Simulation summary

Q: What does DFT-r2SCAN give for the (401) surface of SrCuGa (P213)?
A: The γ$_{surf}$ is 0.91 J/m^2.

Q: What does DFT-r2SCAN give for a (100) slab of cobalt blue (CoAl$_{2}$O$_{4}$) (remark: may be polar)?
A: The γ$_{surf}$ is 1.88 J/m^2.

Task: estimate the r2SCAN+rVV10 result for a (010)-oriented SiSF$_{2}$ surface (Amm2).
Answer: γ$_{surf}$ 0.11 J/m^2

Q: What does DFT-r2SCAN give for a (20$\bar{1}$)-oriented ordered Hf$_{1.5}$Zr$_{0.5}$N surface (C2/m)?
A: The γ$_{surf}$ is 2.25 J/m^2.

Task: estimate the DFT-r2SCAN result for a (0001)-oriented Ba$_{3}$Ca$_{4}$H$_{12}$BrCl surface (P$\bar{6}$).
Answer: γ$_{surf}$ 0.48 J/m^2

Task: estimate the DFT-r2SCAN result for a (111)-oriented Zr$_{2}$GaSi$_{3}$ surface (Pmma).
Answer: γ$_{surf}$ 1.42 J/m^2

Task: estimate the DFT-r2SCAN result for a (112)-oriented KZr$_{2}$N$_{3}$ surface (I4/mmm).
Answer: γ$_{surf}$ 1.56 J/m^2

Q: What does r2SCAN+rVV10 give for the (210) surface of Mg2TeS (Pna21)?
A: The γ$_{surf}$ is 0.55 J/m^2.

Q: What does DFT-r2SCAN give for a (20$\bar{1}$)-oriented MnPd$_{15}$S$_{16}$ surface (C2/m)?
A: The γ$_{surf}$ is 0.96 J/m^2.

Q: What does DFT-r2SCAN give for a (201)-oriented LaMnTi$_{2}$O$_{6}$ surface (P4$_{2}$/nmc)?
A: The γ$_{surf}$ is 1.31 J/m^2.

Q: What does DFT-r2SCAN give for a (1$\bar{1}$1)-oriented Ni$_{7}$PdSi$_{8}$ surface (P$\bar{1}$) (spin polarisation off)?
A: The γ$_{surf}$ is 1.68 J/m^2.

Q: What does DFT-r2SCAN give for the (331) surface of Ta3MoNi2N (Fd-3m) (no spin)?
A: The γ$_{surf}$ is 3.08 J/m^2.

When SiC (hexagonal, P63mc) is measured, the mean surface energy is 3 J/m².
Task: estimate the r2SCAN+rVV10 result for a (0001)-oriented 8H-carborundum surface (remark: may be polar).
Answer: γ$_{surf}$ 4.47 J/m^2

Task: estimate the DFT-r2SCAN result for a (100)-oriented SrLa$_{5}$Al$_{8}$Th$_{2}$O$_{24}$ surface (P$\bar{4}$m2).
Answer: γ$_{surf}$ 1.41 J/m^2

Q: What does DFT-r2SCAN give for a (11$\bar{2}$)-oriented tricalcium tellurate surface (P2$_{1}$/c)?
A: The γ$_{surf}$ is 1.41 J/m^2.

Q: What does DFT-r2SCAN give for a (012)-oriented Zr$_{4}$CuAl$_{7}$ surface (P2/m)?
A: The γ$_{surf}$ is 1.89 J/m^2.

Q: What does DFT-r2SCAN give for a (10$\bar{1}$2)-oriented Ti$_{5}$Si$_{3}$N surface (P6$_{3}$/mcm)?
A: The γ$_{surf}$ is 2.28 J/m^2.

Task: estimate the DFT-r2SCAN result for the (211) surface of RuGe (Pm-3m).
Answer: γ$_{surf}$ 1.54 J/m^2

Task: estimate the DFT-r2SCAN result for a (001)-oriented LiMg$_{2}$Ni$_{3}$Al$_{2}$ surface (P4/mmm) (spin polarisation off).
Answer: γ$_{surf}$ 0.68 J/m^2

Task: estimate the r2SCAN+U result for a (001)-oriented dicesium chromate surface (Pnma) (spin polarisation off).
Answer: γ$_{surf}$ 0.20 J/m^2

Task: estimate the r2SCAN+rVV10 result for the (0001) surface of CsAu3S2 (P-3m1) (another cut) (remark: may be polar).
Answer: γ$_{surf}$ 0.54 J/m^2

Q: What does r2SCAN+rVV10 give for the (121) surface of Yb3SiO (Pnma)?
A: The γ$_{surf}$ is 1.23 J/m^2.

Task: estimate the DFT-r2SCAN result for a (0001)-oriented BaSrSiO$_{4}$ surface (P3).
Answer: γ$_{surf}$ 0.86 J/m^2

Task: estimate the DFT-r2SCAN result for a (10$\bar{1}$1)-oriented Lu$_{2}$Mg$_{7}$ surface (R3m).
Answer: γ$_{surf}$ 0.74 J/m^2

Q: What does DFT-r2SCAN give for a (011)-oriented LaIrO$_{3}$ surface (Pnma) (remark: may be polar)?
A: The γ$_{surf}$ is 1.57 J/m^2.

Task: estimate the DFT-r2SCAN result for the (110) surface of Cu2SiO3 (P-42m).
Answer: γ$_{surf}$ 0.27 J/m^2

Q: What does DFT-r2SCAN give for a (001)-oriented LaNi$_{3}$Ge$_{3}$ surface (C2/m) (spin polarisation off)?
A: The γ$_{surf}$ is 1.02 J/m^2.

Q: What does DFT-r2SCAN give for the (010) surface of Li2Sc3Zr5N9 (Pm)?
A: The γ$_{surf}$ is 1.31 J/m^2.

Task: estimate the r2SCAN+rVV10 result for a (201)-oriented diarsenic triselenide surface (C2/m).
Answer: γ$_{surf}$ 0.22 J/m^2

Q: What does DFT-r2SCAN give for a (21$\bar{3}$0)-oriented Cu$_{3}$S$_{4}$ surface (P6$_{3}$/m) (remark: perhaps lowered by a distortion)?
A: The γ$_{surf}$ is 0.04 J/m^2.

Task: estimate the DFT-r2SCAN result for a (107)-oriented Ta$_{2}$NbOs$_{2}$ surface (I4/mmm).
Answer: γ$_{surf}$ 2.63 J/m^2

Task: estimate the DFT-r2SCAN result for the (01-12) surface of Cs2KYH6 (R-3m).
Answer: γ$_{surf}$ 0.17 J/m^2